{"formula": "Sn8Cu3Au5", "sg": "P3m1, No. 156", "case": "Pb_{Sn} (site 6 of 8), substitution level 1/24", "xc": "rev-vdW-DF2", "remark": "doubtful: it includes the strain energy of another functional's geometry", "substitution energy [eV]": 0.30}
{"formula": "InS", "sg": "Pnnm, No. 58", "case": "Bi_{S}, substitution level 1/16", "xc": "r2SCAN+rVV10+SOC", "remark": "doubtful: it relaxed to a cell whose proportions differ from the given one's by over 8%", "substitution energy [eV]": 2.86}
{"formula": "Al2CaSe4", "sg": "Cccm, No. 66", "case": "Zn_{Al}, substitution level 1/12", "xc": "HSE06", "substitution energy [eV]": 2.45}
{"formula": "tetragonal IrV", "case": "Cr_{Ir}, substitution level 1/16", "xc": "r2SCAN+rVV10", "substitution energy [eV]": 1.38}
{"formula": "CrMgO4", "sg": "C2/m, No. 12", "case": "N_{O} (site 3 of 5), substitution level 1/32", "xc": "r2SCAN+rVV10", "substitution energy [eV]": 4.76}
{"formula": "D022 Al3V", "case": "Re_{Al} (site 2 of 2), substitution level 1/27", "xc": "optB86b-vdW", "remark": "doubtful: it includes the strain energy of another functional's geometry", "substitution energy [eV]": 1.51}
{"formula": "In2Si2O7", "sg": "C2/m, No. 12", "case": "Te_{In}, substitution level 1/10", "xc": "SevenNet-0+D3(BJ) (machine-learned potential)", "substitution energy [eV]": 2.76}
{"formula": "Mo3TaGe4Si4", "sg": "Pm, No. 6", "case": "Ga_{Si} (next to 3 Ge, 3 Mo, 2 Si and 2 Ta), substitution level 1/8", "xc": "PET-OMAD-S (machine-learned potential)", "substitution energy [eV]": 0.62}
{"formula": "Zr3GeO8", "sg": "I-42m", "case": "Re substituting for Zr (4-fold site), 1 in 12", "xc": "LDA", "remark": "doubtful: it includes the strain energy of another functional's geometry", "substitution energy [eV]": 8.69}
{"formula": "NaBa4B3N6", "sg": "Im-3m", "case": "O substituting for N, 1 in 12", "xc": "GGA-PBEsol", "substitution energy [eV]": -1.59}
{"formula": "ScTl2BiS4", "sg": "P2/m", "case": "Cl substituting for S (6-fold site), 1 in 16", "xc": "GGA-PBEsol", "substitution energy [eV]": -0.07}
{"formula": "Zn3Hg4Se2Te5", "sg": "Cm, No. 8", "case": "In_{Hg} (site 3 of 4), substitution level 1/12", "xc": "optB88-vdW", "remark": "doubtful: it includes the strain energy of another functional's geometry", "substitution energy [eV]": -0.40}